[r2SCAN+rVV10] Si,Ce:Hf0.5Zr0.5O2, orthorhombic Pbcn, 3.12% Si + 3.12% Ce on cation sites, σ = 0, single SQS configuration, Hf15Zr15SiCeO64: Ce effective coordination number = 5.8, mean interatomic distance from Ce to its bonded neighbors = 2.217 Å, O effective coordination number = 2.8, mean interatomic distance from O to its bonded neighbors = 2.075 Å
[r2SCAN+rVV10] polar orthorhombic (Pca21) ZrO2 with Ce on 12.5% of the cation sites, clamped to the polar phase's (001) plane at 0% biaxial strain, in its own lowest orientation, one quasi-random Zr28Ce4O64 cell: Ce effective coordination number = 6.8, mean interatomic distance from Ce to its bonded neighbors = 2.273 Å, Zr effective coordination number = 6.7, mean interatomic distance from Zr to its bonded neighbors = 2.150 Å, O effective coordination number = 3.4, mean interatomic distance from O to its bonded neighbors = 2.160 Å